A Mo dopant on a Re site in monoclinic ReBa2LiN4 in P2_1/m was studied in hybrid DFT (HSE06), where its charge-state transition level (0/−) referenced to the VBM equals 0.89 eV and its charge-state transition level (0/−) under the CBM equals 1.93 eV.